DFT results

formula & symmetry & system & measured & functional & remark & result \\
\hline
Mg2Ta2Ir3 & R-3m & neutral Ir vacancy (11-fold site), 28-atom cell, from the pure elements & - & DFT-LDA & doubtful: it includes the strain energy of another functional's geometry & E$_{form}$ 3.42 eV \\
Al8 La1 Sc3 & Cm & Mg$_{\mathrm{Sc}}$ (next to 12 Al, 3 La and 1 Sc), 1 in 9 & - & r²SCAN+SOC & - & energy of substitution 1.14 eV \\
TiO2 & Pnma & (001) surface, 18.1 Å film & TiO2 (rutile, P42/mnm): electron affinity 4 eV (single crystal, derived from Au barrier height, assuming effective mass 9 m0, Au Schottky barrier) & WC & - & electron affinity (EA) 4.10 eV \\
Co2 Se3 & - & thin (0001)-oriented layer, about 10 Å thick & - & HSE & doubtful: the cell's symmetry or starting geometry may have kept it from a lower structure & electron affinity (EA) 4.42 eV \\
Al1 Ga1 P1 Sb1 & Cm & (010) facet, 10.2 Å film & - & r²SCAN & - & surface energy γ 0.57 J m⁻² \\
Br5 Ca4 P1 & C2/m & (010) facet, 6.2 Å film & - & DFT-LDA & - & VBM depth below vacuum 4.41 eV \\
Ba1 Pt2 Sb2 & C2/m & (110) facet, 19.1 Å film & - & vdW-DF2 & doubtful: it includes the strain energy of another functional's geometry & surface energy γ 0.35 J m⁻² \\
Ga3 In3 Se1 Te5 & Cm & nanosheet, 1 layer & - & HISS & doubtful & electron affinity (EA) 3.44 eV \\